As measured, MgTa2O6 (P42/mnm) at ambient pressure has a static permittivity of 30.3 (ceramic, at microwave frequencies). Within GGA-PBEsol, MgTa2O6 (P42/mnm) (at 8 GPa) is found to have a static k value of 27.1.